Calculated properties

AlN(0001) with a mixed 3:1 NH2:NH3 termination, one group on every top Al atom, dichlorobis(cyclopentadienyl)hafnium adsorbed, at a gas pressure of 10 Pa, in a 1.00 nm² simulation cell / transition-state theory on optB88-vdW//r2SCAN+rVV10 (remark: not checked against measurements; the polar slab has an unscreened field) / log10 of the equilibrium fractional coverage by the intact molecule, ignoring reactions (250 °C): -6.1
bare W(110), bis(ethylcyclopentadienyl)ruthenium adsorbed on a full inhibitor layer of butanethiol (bound by BuSH → C4H9* + S* + ½ H2; 2.7 per nm²), 1.48 nm² cell, gas at 10 Pa / transition-state theory on r2SCAN+rVV10 (remark: not checked against measurements; with estimated vibrations) / log10 of the equilibrium fractional coverage by the intact molecule, ignoring reactions (250 °C): -6.3
pristine (100) surface of TiN, MoCl5 adsorbed on a full inhibitor layer of hexafluoroacetylacetone (enol) (bound by Hhfac → C5HO2F6* + ½ H2; 2.8 per nm²), at a gas pressure of 10 Pa, in a 1.78 nm² simulation cell / transition-state theory on rev-vdW-DF2//r2SCAN+rVV10 (remark: not checked against measurements; the adsorbed precursor is ionized, so this holds only at about one per cell; with estimated vibrations) / log10 of the equilibrium fractional coverage by the intact molecule, ignoring reactions (400 °C): -9.3
clean molybdenum (110) surface, Mo(CO)6 adsorbed on a full inhibitor layer of hexafluoroacetylacetone (enol) (bound by Hhfac → C5HO2F6* + ½ H2; 2.6 per nm²), less one molecule per cell,, at a gas pressure of 10 Pa, in a 1.54 nm² simulation cell / transition-state theory on rev-vdW-DF2//r2SCAN+rVV10 (remark: not checked against measurements; with estimated vibrations) / log10 of the equilibrium fractional coverage by the intact molecule, ignoring reactions (250 °C): -7.4
clean ruthenium (0001) surface, bis(2,4-dimethylpentadienyl)ruthenium adsorbed on a full inhibitor layer of acetic acid (bound by AcOH → C2H3O2* + ½ H2; 7.6 per nm²), less one molecule per cell,, at a gas pressure of 10 Pa, in a 1.57 nm² simulation cell / transition-state theory on optB88-vdW//r2SCAN+rVV10 (remark: not checked against measurements; with estimated vibrations) / log10 of the equilibrium fractional coverage by the intact molecule, ignoring reactions (250 °C): -8.7
amorphous TiO2 with 4.1 OH per nm², tetrakis(dimethylamido)hafnium adsorbed on a full inhibitor layer of acetic acid (bound by AcOH + OH* → C2H3O2* + H2O; 4.1 per nm²), less one molecule per cell,, 1.46 nm² cell, gas at 10 Pa / transition-state theory on optB88-vdW//r2SCAN+rVV10 (remark: not checked against measurements; one patch of a glass that a learned potential made; with estimated vibrations) / log10 of the equilibrium fractional coverage by the intact molecule, ignoring reactions (250 °C): -7.9
a-Si3N4 surface bearing 4.3 NH2 groups and 4.3 NH groups per nm², butyl(dimethylamino)dimethylsilane adsorbed, at a gas pressure of 10 Pa, in a 2.33 nm² simulation cell / transition-state theory on HSE06-D3(BJ)//r2SCAN+rVV10 (remark: not checked against measurements; one patch of a glass that a learned potential made; the slab has a lower form) / log10 of the equilibrium fractional coverage by the intact molecule, ignoring reactions (250 °C): -7.1
amorphous Al2O3 with 7.2 OH/nm², MoO2Cl2 adsorbed on a full inhibitor layer of butylamine (bound by BuNH2 + OH* → C4H10N* + H2O; 3.6 per nm²), at a gas pressure of 10 Pa, in a 1.11 nm² simulation cell / transition-state theory on rev-vdW-DF2//r2SCAN+rVV10 (remark: not checked against measurements; one patch of a glass that a learned potential made; the slab has a lower form; with estimated vibrations) / log10 of the equilibrium fractional coverage by the intact molecule, ignoring reactions (400 °C): -7.9
methyl-functionalized amorphous SiO2 (model of SiOCH) with 2.8 Si-CH3/nm² and 1.4 OH/nm², NH3 adsorbed on a full inhibitor layer of acetic acid (bound by AcOH + OH* → C2H3O2* + H2O; 0.7 per nm²), at a gas pressure of 10 Pa, in a 1.45 nm² simulation cell / transition-state theory on optB88-vdW//r2SCAN+rVV10 (remark: r2SCAN+rVV10 missed its lab check on layers' densities and losses; one patch of a glass that a learned potential made; the slab may have a lower form) / log10 of the equilibrium fractional coverage by the intact molecule, ignoring reactions (250 °C): -9.7
Cu2O(100) surface bearing 5.6 bridging OH groups per nm², representing the native oxide of copper, H2 adsorbed on a full inhibitor layer of acetylacetone (enol) (bound by Hacac + OH* → C5H7O2* + H2O; 2.8 per nm²), at a gas pressure of 10 Pa, in a 1.43 nm² simulation cell / transition-state theory on optB88-vdW//r2SCAN+rVV10 (remark: r2SCAN+rVV10 missed its lab check on layers' densities and losses) / log10 of the equilibrium fractional coverage by the intact molecule, ignoring reactions (250 °C): -7.2
amorphous HfO2 with 6.7 OH per nm², HfCl4 adsorbed on a full inhibitor layer of acetic acid (bound by AcOH + OH* → C2H3O2* + H2O; 6.7 per nm²), 1.19 nm² cell, gas at 10 Pa / transition-state theory on optB88-vdW//r2SCAN+rVV10 (remark: not checked against measurements; one patch of a glass that a learned potential made; with estimated vibrations) / log10 of the equilibrium fractional coverage by the intact molecule, ignoring reactions (250 °C): -0.7
amorphous MoO3 with 4.1 OH per nm² (a model of molybdenum's native oxide), tetrakis(dimethylamido)hafnium adsorbed on a full inhibitor layer of ethanol (bound by EtOH + OH* → C2H5O* + H2O; 3.4 per nm²), 1.46 nm² cell, gas at 10 Pa / transition-state theory on rev-vdW-DF2//r2SCAN+rVV10 (remark: not checked against measurements; one patch of a glass that a learned potential made; with estimated vibrations) / log10 of the equilibrium fractional coverage by the intact molecule, ignoring reactions (250 °C): -4.8
clean copper (111) surface, H2O adsorbed on a full inhibitor layer of aniline (bound by aniline → C6H6N* + ½ H2; 5.4 per nm²), at a gas pressure of 10 Pa, in a 1.48 nm² simulation cell / transition-state theory on optB88-vdW//r2SCAN+rVV10 (remark: r2SCAN+rVV10 missed its lab check on layers' densities and losses; the reference surface relaxed to a lower form) / log10 of the equilibrium fractional coverage by the intact molecule, ignoring reactions (250 °C): -12.4
4H-SiC(0001), with one H on each top Si atom, Mo(CO)6 adsorbed, 0.98 nm² cell, gas at 10 Pa / transition-state theory on optB88-vdW//r2SCAN+rVV10 (remark: not checked against measurements; on the hexagonally stacked one of this polytype's two terraces) / log10 of the equilibrium fractional coverage by the intact molecule, ignoring reactions (250 °C): -9.4
clean cobalt (0001) surface, tricarbonyl(trimethylenemethane)ruthenium adsorbed on a full inhibitor layer of 3-hexyne (bound by hexyne → C6H9* + ½ H2; 3.4 per nm²), at a gas pressure of 10 Pa, in a 1.47 nm² simulation cell / transition-state theory on optB88-vdW//r2SCAN+rVV10 (remark: not checked against measurements; with estimated vibrations) / log10 of the equilibrium fractional coverage by the intact molecule, ignoring reactions (250 °C): -8.5
Si0.5Ge0.5(100)-(2×1) with the dangling bond of each dimer atom saturated by one Cl, Ge2H6 adsorbed, at a gas pressure of 10 Pa, in a 1.22 nm² simulation cell / transition-state theory on r2SCAN+rVV10 (remark: not checked against measurements; a lower, reacted state exists; one random arrangement of the alloy) / log10 of the equilibrium fractional coverage by the intact molecule, ignoring reactions (250 °C): -9.8